Calculated properties

gaseous SnF(dmamp) (name: (1-dimethylamino-2-methyl-2-propoxo)fluorotin) was studied in ωB97X-D3(BJ), where its zero-point vibrational energy (ZPVE) equals 5.550 eV. gaseous BH2(tBu) (name: (tert-butyl)borane) was studied in ωB97X-D3(BJ), where its zero-point vibrational energy (ZPVE) equals 3.869 eV.